| Formula | Space group | Functional | D_calc [g/cm³] | Energy relative to the most stable decomposition products [meV/atom] | E_coh per atom [eV atom⁻¹] |
|---|---|---|---|---|---|
| HfZrNi2Ge2 | P-4m2 | r²SCAN | 8.89 | 1 | 5.68 |
| TaAsO4 | Pmna | r²SCAN | 6.31 | 16 | 5.98 |